crystal, system, method, remark, mean hop length along the easiest endless path [Å]
single H atom inserted into amorphous Ru37Ta37N26, averaged over cells, r2SCAN on a learned potential's geometries, a learned potential made the glass, 1.4